Calculated properties

[PBEsol on HSE06 geometries] HfZrO4 in Pc, No. 7, tungsten atom occupying a hafnium lattice site (W_Hf), polar orthorhombic phase, Hf and Zr in alternate (001) planes, charge -2, spin 1, about C1 symmetry, nucleus: Zr with 7 O at 2.04 to 2.27 Å, 3.42 Å from the atom with the most spin (remark: this charge is never the stable one): Voronoi spin population of the atom = 0.016 electrons
[harmonic transition-state theory on RPBE//rev-vdW-DF2] the reaction HCl* → Cl* + H* on Si-terminated IrSi(011) (axes b < a < c) precovered with 5.1 OH per nm², 1.57 nm² cell: log10(k_f/s⁻¹) at 200 °C = 9.5, log10(k_f/s⁻¹) at 300 °C = 10.0, log10(k_f/s⁻¹) at 400 °C = 10.4, log10 of the backward rate constant in site⁻¹ s⁻¹ at 300 °C and unit coverages = 7.8
[HSE06 on r2SCAN geometries] indium zinc oxide (amorphous, 5 In per 1 Zn), O atom (neighbours In at 2.09 Å (which has 5 O), In at 2.12 Å (6 O), In at 2.20 Å (5 O), In at 2.39 Å (5 O); 2.7 Å from the defect) at interstitial H (charge -1; as H on metal; nearest metals In at 1.8 Å, In at 2.3 Å, In at 2.4 Å, In at 3.6 Å and In at 3.7 Å) (remark: such values missed their lab check; a learned potential made the glass; usually not the lowest form at this charge; includes a lasting rearrangement of the glass): C_Q(¹⁷O) = -1.53 MHz, η_Q = 0.89
[r2SCAN+rVV10] clean Ir(111) surface, band of the symmetric Ir-Si stretch of SiH bonded to three Ir (one mode per cell) at the reacting site after the step SiH3* → SiH2* + H* (earlier: SiH4 dissociates at its bond to H), A_cell = 1.0 nm² (remark: not checked against measurements; one H had left the Si atom beforehand, which the equation doesn't show; the product may have lower forms): integrated IR absorption intensity per cell, polarised along the surface normal = 6.0 km/mol
[RPBE on r2SCAN geometries] cubic NiSi2 in Fm-3m, No. 225, potassium diffusing by the vacancy mechanism, replacing silicon, with a silicon-site vacancy as its partner (remark: not checked against measurements): solute–vacancy binding enthalpy at 0 K (positive when the pair is bound) = 1.84 eV
[optB88-vdW//rev-vdW-DF2] CH3O coadsorbed with acac on Rh(211) (acac preadsorbed at 1.7 nm⁻²), 1.78 nm² cell, acac: acetylacetonate (remark: the same calculation in rev-vdW-DF2 missed its lab check on clean surfaces): E_f [CH4(g)/H2O(g)/H2(g) reference] = 0.29 eV
[HSE06] 4H-SiC in P63mc, No. 186, chlorine–phosphorus defect pair (Cl_C–P_Si), charge-state-specific ground-state geometry (remark: not checked against measurements): donor level (0/1+) above E_v = 2.48 eV, shift per unit pressure of the (+1/0) defect level measured from the valence band edge, E_T − E_V = 6 meV/GPa, pressure coefficient of E_C − ε(+1/0) = -3 meV/GPa
[PBEsol ΔSCF on r2SCAN geometries] baddeleyite (ZrO2), calcium–silicon defect pair (Ca_Zr–Si_Zr), charge -2, atom: O with 1 Si at 1.62 Å, 1 Zr at 2.02 Å and 1 Ca at 2.32 Å, 1.6 Å from the defect (remark: such values missed their lab check): oxygen 1s core-electron binding energy minus its value at the same site in the defect-free lattice = 0.26 eV, O 1s XPS chemical shift vs. the mean of all oxygen sites in the defect-free crystal = 0.04 eV
[r2SCAN+rVV10] bare (10-10) β-Si3N4, C atom (in CH3; bonded to 3 H, and to Si of the surface; one of 2 alike) of reacted AlMe3 (split into CH3Al (on N) and 2 × CH3 (on Si)), θ = 0.76 nm⁻² (remark: other products may be lower): bond length d(C-H) = 1.09 Å, d(C–Si_surf) = 1.84 Å, height above the topmost non-hydrogen atom of the adsorbate-free surface = 2.4 Å
[r2SCAN] a Ga vacancy near the interface of pseudomorphic Al0.25Ga0.75N on GaN(0001), 1.6 Å into the GaN from interface 2, the N face, (000-1), of GaN against Al0.25Ga0.75N, at a site bonded to 4 N (remark: one site in one model; a metastable level in HSE06; the defect moves or rebonds away from this site; the same calculation in HSE06 missed its lab check): E(+3/+2) − E_V, with E_V of GaN = 0.43 eV
[PBEsol] single Mg atom adsorbed on W(110) (remark: the same calculation in r2SCAN+rVV10 missed its lab check on barriers): hopping diffusion barrier E_hop along the lowest-barrier direction = 0.241 eV
[rev-vdW-DF2] a 2-atom Sn cluster on α-cristobalite SiO2(101) with 2.4 OSiMe3 and 2.4 OH per nm², unreacted with the surface (remark: the same calculation in r2SCAN+rVV10 missed its lab check; may include a change of the surface itself; an atom lies within the surface): ΔE(upright or heaped − flat-lying) = -0.18 eV
[PBEsol on rescaled r2SCAN geometries] hexagonal TaN in P-62m, No. 189, interstitial phosphorus atom (P_i), competing low-energy geometry, P_N plus the kicked-out N in an off-lattice position, P coordination: 5 Ta + 3 N, d(P–nearest ideal N site) = 0.19 Å (remark: not checked against measurements; the small cell strains the interstitial, raising its energy): energy above the r2SCAN most stable configuration, P neighboured by 5 N and 5 Ta with host N shifted from its lattice positions, ZPE not included = 0.17 eV
[HSE06 ΔSCF on r2SCAN geometries] amorphous In-Ga-Zn oxide (In:Ga:Zn = 2:1:2), In atom (neighbours O at 2.11, 2.14, 2.20, 2.23 and 2.37 Å; H at 1.92 Å; nearest metal Zn at 2.96 Å; 1.92 Å from the defect) at an O vacancy holding one H (charge -1; as H on metal; the missing O was bonded to 3 In and 1 Ga; nearest metals Ga at 1.8 Å, In at 2.2 Å, In at 2.4 Å, In at 2.5 Å and Ga at 3.4 Å) (remark: not checked against measurements; a learned potential made the glass; it may ionize in a larger cell; metals trap two of the electrons, and in HSE06 such forms are almost never as stable as charge +1; without the cell's charged background, about 0.2 eV higher per unit of positive charge): In 3d BE shift vs. mean In BE of the defect-free film = -0.41 eV
[PBE0-D3(BJ)/SMD//B3LYP-D4] the aqueous cleavage of the Si-N bond of SiF3-NHCH3 (a cluster model of SiCN) by water, 3 further explicit waters, in pure water, associative path (remark: this method missed its lab check; the change with temperature is unreliable; ωB97M-V's Si-N barriers are far below those from measured etch rates): common logarithm of the transition-state theory (TST) rate per bond per second in pure water at 80 °C = 5.5, common logarithm of the transition-state theory (TST) rate per bond per second in pure water at 160 °C = 7.0
[PBE0-D3(BJ)/SMD//B3LYP-D4] aqueous cleavage of the Si-O bond of Si((CH2)3NH2)(OH)2-OSiH3 (a cluster model of a low-k film or a silane's monolayer) by water (helped by H3PO4), explicit solvation by 3 further H2O, 1 mol dm⁻³ etchant, by an associative mechanism (remark: this method missed its lab check; the change with temperature is unreliable): log10 of the pseudo-first-order Eyring rate constant per bond in s⁻¹ at 80 °C and 1 mol/L etchant = 2.1, log10 of the pseudo-first-order Eyring rate constant per bond in s⁻¹ at 160 °C and 1 mol/L etchant = 3.9
[PBEsol on HSE06 geometries] monoclinic HfO2 in P21/c, Ba on Hf's site next to interstitial H, charge 0, spin 1/2, about C1 symmetry, nucleus: O with 3 Hf at 2.05 to 2.12 Å, 2.65 Å from the atom with the most spin (remark: this charge is never the stable one): ¹⁷O isotropic hyperfine coupling constant = -5.32 MHz, electron–nuclear dipolar coupling constant T for ¹⁷O (A∥ = A_iso + 2T) = -5.94 MHz, ¹⁷O quadrupole coupling constant = -0.46 MHz, Voronoi spin population of the atom = 0.037 electrons
[HSE06] SiO2 on Si(001), Si atom (bonded to 3 Si at 2.30 to 2.34 Å; 2.9 Å from the defect's centre; 2.0 Å into the Si from the interface) at C on Si's site with added H (charge 0; spin moment 1 μB; 3.7 Å into the Si from the interface) in a stack (remark: one small model of the interface): ground-state Si partial charge from intrinsic atomic orbitals = -0.12 e
[LAK on r2SCAN geometries] amorphous In-Zn oxide (In:Zn = 2:1), In atom (bonded to 6 O; 3.47 Å from the defect) at interstitial H (charge -1; as H on metal; nearest metals In at 1.8 Å, In at 2.0 Å, Zn at 2.9 Å, Zn at 3.1 Å and In at 3.4 Å) (remark: such values missed their lab check, which had only other elements; a learned potential made the glass; usually not the lowest form at this charge; the sign means little, as η is near 1): C_Q(¹¹⁵In) = -213 MHz
[PBEsol] Zn-W codoped zincblende GaN with 37.5% and 12.5% of the cations replaced, respectively, zero pressure, one Ga24Zn18W6N48 SQS (remark: not checked against measurements; a structure has almost no gap, so the k-mesh may be too coarse): ΔE relative to wurtzite = -51.6 meV per formula unit
[B3LYP-D4/C-PCM] first intermediate in the aqueous cleavage of the Ti-O bond of Ti(OSiH3)2(OH)-OSiH3 (a cluster model of a silicate of Ti) by H2O2 (keeping its O-O bond), 3 further explicit waters, etchant at 1 mol/L, a path on which the metal first binds the new group; at this point: with the bond whole and a new group other than water on the metal: length of the Ti–O bond to the leaving group = 1.824 Å
[HSE06] zinc-blende GaAs, rhodium atom occupying a gallium lattice site (Rh_Ga), overall spin moment 0 μB when the defect charge is +2, 1 μB when it is +1 (remark: one charge would lose its carrier to a band; from an extrapolated curve; such barriers missed their lab check, and real ones can be far lower): classical e⁻ capture barrier (CCD curve crossing, q_initial = +2) = 2.04 eV
[TASK on r2SCAN geometries] InGaZnO4 (R3m) with P on 11.1% of the Zn sites (1.4×10²¹ cm⁻³), crystal with Ga and Zn in separate layers, periodic array of neutral dopants, at the undoped r2SCAN lattice, site symmetry m, no spin-orbit coupling (remark: not checked against measurements; the host is distorted throughout the cell; another form is close in energy, and other methods may prefer it; the valence band edge is ill-defined): doping-induced shift of the lowest VBM-derived level = -0.271 eV, VBM spectral weight (lowest split component) = 17 %, valence band edge shift due to doping (second split component from the bottom) = 0.031 eV, spectral weight in the next-to-lowest level arising from valence band edge splitting = 21 %, shift upon doping of the third-lowest split VB-edge level = 0.245 eV, spectral weight of the third-lowest split valence-band-edge level = 14 %
[optB86b-vdW] vertically stacked bilayer of SnSSe over SnS2 (SnSSe ordered Se-Sn-S from below) at the midway point between AbC AcB and AbC BaC stacking, site letters run upward, cations lowercase and anions uppercase, layers constrained to equal in-plane lattice constants (remark: not checked against measurements; sensitive to the choice of valence shells): energy referenced to the AbC AcB stacking order = 20.83 meV per unit cell, d_int (distance between the layers' facing atomic planes) = 3.132 Å
[r2SCAN] cubic ZrN in Fm-3m, No. 225, calcium diffusing by the vacancy mechanism, Zr-substitutional, in a pair with V_Zr, rich limits at Δμ_i = 0 or zero vacancy formation energy, whichever is reached first, without other compounds (remark: this method missed its lab check; diffusion in real samples may be far faster): E_a for diffusion, equilibrium c_v, Zr-rich = 6.66 eV, E_a for diffusion, equilibrium c_v, N-rich = 4.44 eV
[r2SCAN ΔSCF] a-In–Ga–Zn–O with cation ratio In:Ga:Zn = 1:4:1, Ga atom (neighbours O at 1.93, 1.98, 2.00, 2.08 and 2.18 Å; H at 1.63 Å; nearest metal In at 3.12 Å; 1.63 Å from the defect) at interstitial H (charge -1; as H on metal; nearest metals Ga at 1.6 Å, Ga at 1.6 Å, Ga at 2.5 Å, Ga at 3.1 Å and Ga at 3.3 Å) (remark: not checked against measurements; a learned potential made the glass; usually not the lowest form at this charge; includes a lasting rearrangement of the glass; without the cell's charged background, about 0.2 eV higher per unit of positive charge): Ga 2p BE shift vs. mean Ga BE of the defect-free film = -0.18 eV
[PBE0-D3(BJ)//ωB97X-D3(BJ)] gas-phase dissociative electron attachment e⁻ + CrCp(CO)(NO) → CrCp(CO) + NO⁻ (remark: not checked against measurements): thermochemical threshold at 0 K = 1.76 eV
[r2SCAN] indium gallium oxide (amorphous, 1 In per 2 Ga), O atom (bonded to 2 In and 2 Ga; 2.71 Å from the defect) at interstitial H (charge +1; as a hydroxyl; nearest metals Ga at 2.4 Å, Ga at 2.4 Å, Ga at 3.0 Å, Ga at 3.1 Å and In at 3.4 Å) (remark: such values missed their lab check; a learned potential made the glass): C_Q(¹⁷O) = -2.02 MHz, η_Q = 0.45
[r2SCAN+rVV10 with PBEsol's Born charges and ε∞] Ruddlesden-Popper phase Ca4Hf3O10, film orientation: (001), biaxial strain: 0%, SG: P21/c, axes: ideal RP cell, a ≤ b, T: 0 K, single domain, constant strain (remark: not checked against measurements; the Ruddlesden-Popper cell can't hold tilts that may lower it): avg. static dielectric constant κ = 22.3, through-thickness static relative permittivity = 21.3, static dielectric constant along a = 22.8, static dielectric constant along b = 22.8, static dielectric constant along c = 21.3
[r2SCAN] zinc-blende InP in F-43m, No. 216, phosphorus–tin defect pair (P_In–Sn_In), charge-state-specific ground-state geometry (remark: the pair may not be bound): relaxation volume for q = +3, E_F at the VBM = -7.7 Å³, relaxation volume (charge state +3, electron reservoir at the CBM) = 33.4 Å³, lower bound over defect orientations of the formation energy change per unit tensile biaxial strain in the (001) plane, charge +3, Fermi level at VBM = 26 meV/%, upper bound over defect orientations of the formation energy change per unit tensile biaxial strain in the (001) plane, charge +3, Fermi level at VBM = 36 meV/%, minimum ∂E_form/∂ε over orientations, uniaxial tension along [110] with lateral relaxation, charge state +3, Fermi level at E_v = 13 meV/%, maximum strain derivative of the defect formation energy over orientations, uniaxial tension along [110], charge state +3, Fermi level at the VBM = 19 meV/%
[PBEsol] Au/Al(111) (single adatom, 1.5% biaxial tensile strain) (remark: not checked against measurements): hopping diffusion barrier E_hop along the lowest-barrier direction = 0.087 eV, activation energy for adatom exchange with a surface atom = 0.458 eV
[PBEsol] cubic RhAl in Pm-3m, No. 221, random distribution of Ti on the Al sublattice, defect-to-lattice-site ratio 11.8:100, corresponding to 24% of the aluminum positions: root-mean-square displacement of atoms from their ideal lattice positions = 0.02 Å, maximum principal strain relative to the perfect crystal at equal volume, in any cell, ±2 percentage points = 0.4 %